Calculated properties

Ta2O5 in C2/m, monoclinic by HSE06+D3(BJ) => calculated band gap 3.78 eV; vs measured: Ta2O5 (phase not stated): band gap 4.2 eV (300 K)
KSrHfNbO6 in F-43m by PBEsol => volume 13.3 Å³/atom
Cd5Zn2Se2Te5 in R3m by r2SCAN => hole mass (harmonic mean over directions) 0.267 m_e
ordered Sc4.5Al1.5N in P-3m1, trigonal, at 12 GPa by r2SCAN => change in volume -10.16 %